Calculated properties

InAu3O2 (Pmma), +2.25% uniaxial strain along [001]; rev-vdW-DF2; DOS within ~0.4 eV of EF: 0.189 states/eV per atom
Al2Cu (C2/m), -0.5% biaxial strain in the (001) plane; r2SCAN; lattice parameter a: 13.75 angstrom; b-axis lattice constant: 2.758 angstrom; c-axis lattice parameter: 4.668 angstrom; crystallographic density Dx: 4.623 g cm⁻³; average nearest-neighbor distance: 2.597 angstrom; minimum distance from Al to its nearest neighbors: 2.582 angstrom; vs lab value: unstrained Al2Cu (θ, I4/mcm): density 4.36 g/cm³